r2SCAN run on orthorhombic TiSi2 (titanium disilicide) [Fddd], Cl_i diffusion, at rest Cl takes a site of Si and pushes that atom out, with a the shortest axis and c the longest (remark: not checked against measurements; by separate channels that join only at a higher energy) finished: diffusion barrier in the (010) plane without zero-point correction = 1.29 eV, Em in the (010) plane (incl. ZPE) = 1.29 eV
HSE06 run on diamond cubic silicon [Fd-3m], interstitial Os atom, lowest-energy configuration for each charge state (remark: a charge isn't stable at this strain) finished: formation energy relative to the unstrained crystal at -2% biaxial strain in the (001) plane, most stable orientation, defect charge +2, Fermi energy at the valence band edge = 229 meV, formation energy relative to the unstrained crystal at +2% biaxial strain in the (001) plane, most stable orientation, defect charge +2, Fermi energy at the valence band edge = 302 meV, ΔE_form (-1% strain, uniaxial stress ∥ [110], q = +2, EF at VBM, most stable orientation) = 154 meV, ΔE_form (+1% strain, uniaxial stress ∥ [110], q = +2, EF at VBM, most stable orientation) = 69 meV
r2SCAN on r2SCAN+rVV10 geometries run on unsupported 2-cation-layer (001) slab cleaved from ferroelectric o-ZrO2 (Pca21), [001] polar axis, F⁻ ions added on the positive face and oxygen replaced with fluorine on the negative, 1 per face per 27 Å², face polarity from the unrelaxed cut (remark: not checked against measurements) finished: total energy of the corresponding bulk phase relative to the bulk m-phase (P21/c) = 50.0 meV per cation
ωB97X-D3(BJ) run on gaseous Zn(dmae), name: (2-dimethylaminoethoxo)zinc finished: ZPE = 3.953 eV
ωB97M-V//ωB97X-D3(BJ) run on gas-phase dissociation Ru(allyl)(CO)⁻ → Ru(allyl)⁻ + CO (remark: not checked against measurements; unsure, as CCSD(T) disagrees; a ground state's spin is unsure; spin-contaminated; lacks the spin-orbit correction) finished: energy change on dissociation at 0 K = 2.53 eV
r2SCAN + a Boltzmann size-effect model run on tetragonal ZrCo2Si2 [I4/mmm], (101) single crystal, in-plane transport perpendicular to [010], fully diffuse surface scattering (p = 0) (remark: not checked against measurements; its bulk resistivity comes from a calculation that missed its lab check) finished: ρ_film (5 nm, 295 K) = 17.0 micro-ohm cm, ρ_film (10 nm, 295 K) = 12.9 micro-ohm cm, ρ_film (20 nm, 295 K) = 10.8 micro-ohm cm
r2SCAN-D4//ωB97X-D3(BJ) run on gas-phase dissociative ionization e⁻ + Hf(OEt)4 → Hf(OEt)3 + OEt⁺ (rearranged) + 2 e⁻ (remark: not checked against measurements) finished: 0 K thermochemical threshold energy = 11.27 eV
r2SCAN run on amorphous Ga-Zn oxide (Ga:Zn = 5:1), O atom (bonded to 2 Ga; 3.18 Å from the defect) at an O vacancy holding two H (charge 0; as two H on metals; the missing O was bonded to 3 Ga; nearest metals Ga at 1.6 Å, Ga at 2.0 Å, Ga at 2.1 Å, Ga at 3.5 Å and Ga at 3.5 Å) (remark: not checked against measurements; a learned potential made the glass; with the core hole its sign may differ) finished: initial-state ΔBE(O 1s) vs. the O mean in the defect-free film = -0.85 eV, initial-state ΔBE(O 1s) vs. the same atom without the defect = 0.06 eV
rev-vdW-DF2//r2SCAN+rVV10 run on (111)-oriented bixbyite Y2O3 with a clean surface, reaction Y* + MoF6(g) → [1 Mo in Y's place, with 3 F adsorbed]* + YF3(g) at a top Y atom (originally bonded to 5 O), 1.94 nm² supercell (remark: not checked against measurements) finished: reaction energy ΔE of the surface conversion = -5.17 eV
ωB97M-V//PBE0-D3(BJ) run on gas-phase reaction TeBr2 + H2O → TeBr(OH) + HBr (remark: not checked against measurements) finished: enthalpy of reaction at 298 K = 67.2 kJ mol⁻¹, ΔrG (298 K, 1 bar) = 66 kJ mol⁻¹, ΔrG (500 K, 1 bar) = 64 kJ mol⁻¹, ΔrG (700 K, 1 bar) = 62 kJ mol⁻¹
RPBE on r2SCAN geometries run on molybdenum in place of an tantalum atom in amorphous TaN, averaged over the different sites (remark: not checked against measurements; a learned potential made the glass; some hops don't start from their lowest state; some hops differ from the host atom's; sites were chosen for an easy hop of the host's atom) finished: Eb(solute–V_Ta), neighbouring pair, positive for attraction = -0.27 eV
r2SCAN run on interstitial O atom at the 3C-SiC(111)/tetragonal WSi2(110) coincidence interface with Si termination on the SiC side, most favourable interstitial site, a single solute atom per 0.71 nm², 4:9 in-plane cell ratio, misoriented by 0.2°, SiC strained -1.7%/-2.5% (remark: not checked against measurements; an idealized interface, with no sites tried inside the SiC) finished: segregation energy, E_seg, with the solute at an interstitial site in bulk WSi2 as reference (negative for attraction) = -4.81 eV